Calculated properties

[r2SCAN+U and HSE06] Ca2NiMnO6 in P312: elastic constant C11 = 173 GPa, elastic constant C12 = 86.2 GPa, elastic constant C13 = 62.1 GPa, elastic constant C33 = 323 GPa, elastic constant C44 = 56.3 GPa, elastic constant C15 = 1.0 GPa
[DFT-r2SCAN] Ti3TaC4 in Pm-3m: superconducting gap parameter Δ = 0.068 meV, London penetration length = 44 nm, coherence length ξ = 1600 nm, Sommerfeld constant γ including the electron-phonon factor (1 + λ) = 5.6 mJ/(K² mol of formula units), N(E_F) for both spins = 0.21 per eV per atom, plasma frequency = 5.3 eV
[r2SCAN+U] GdMoO₄ in No. 141: percent change in lattice parameter a per 1% change in volume = 0.40, relative change in cell parameter c (%) for a relative volume change of 1% = 0.20
[r2SCAN+SOC] CaAlSiN₃ in No. 4, n-type carriers: Seebeck coefficient (1e+18 cm⁻³ doping, 900 K) = -666 μV/K, Seebeck coefficient (1e+19 cm⁻³ doping, 900 K) = -468 μV/K, Seebeck coefficient (1e+20 cm⁻³ doping, 900 K) = -274 μV/K, Seebeck coefficient (1e+21 cm⁻³ doping, 900 K) = -114 μV/K
[DFT-r2SCAN] Ti₃W(PO₄)₆ in No. 146: averaged Ti self-IFC = 390 N/m, averaged W self-IFC = 787 N/m, averaged P self-IFC = 976 N/m, averaged O self-IFC = 362 N/m
[HSE06+SOC] luzonite-type In₀.₂₅Ga₀.₇₅P, hole-type charge carriers: Seebeck coefficient (1e+18 cm⁻³ doping, 600 K) = 624 μV/K, Seebeck coefficient (1e+19 cm⁻³ doping, 600 K) = 427 μV/K, Seebeck coefficient (1e+20 cm⁻³ doping, 600 K) = 238 μV/K, Seebeck coefficient (1e+21 cm⁻³ doping, 600 K) = 85 μV/K
[r2SCAN+SOC] YPSe₄ in No. 2: Seebeck coefficient along the maximum-conductivity direction at zero doping and T = 900 K = -264 μV/K, undoped Seebeck coefficient along the second-best conducting direction at 900 K = -711 μV/K, zero-doping Seebeck coefficient at 900 K in the third most conductive principal direction = 219 μV/K
[DFT-r2SCAN] VRhAs in No. 62, at 600 K: intragranular κ_lat along the a axis (grain size 100 nm) = 2.7 W m-1 K-1, lattice thermal conductivity along the b axis within a single 100 nm grain = 3.2 W m-1 K-1, single-grain lattice thermal conductivity κ_l (c axis, 100 nm grain) = 2.9 W m-1 K-1